Simulation summary

According to DD-r2SCAN, the As_Si defect in beta-silicon nitride (net spin 0 μB at charge -1 and 1 μB at charge -2) (remark: it has rearranged away from the named sites; one charge is never the lowest (negative U)) has a mass-weighted displacement ΔQ between the charge states (-1/-2) of 3.40 amu^½ Å and a largest displacement of an atom between the charge states (-1/-2) of 0.35 Å.
According to DD-r2SCAN, the Pt_Si-Naᵢ complex in c-silicon (net spin 1 μB at charge 0 and 0 μB at charge -1) (remark: the spin is unsure) has a mass-weighted displacement ΔQ between the charge states (0/-1) of 1.77 amu^½ Å and a largest displacement of an atom between the charge states (0/-1) of 0.10 Å.